First-principles data

rev-vdW-DF2 gives O2 adsorbed on Ru(0001) precovered with 1.3 chd per nm² (1.59 nm² cell, chd: 1,3-cyclohexadiene) (remark: an adsorbed state may be short-lived; the search may have missed a lower arrangement of the layer) a sum of net atomic Bader charges over the adsorbate of -0.88 e, a ΔΦ_ads of 0.17 eV and a maximum harmonic vibrational wavenumber of the adsorbate of 628 1/cm.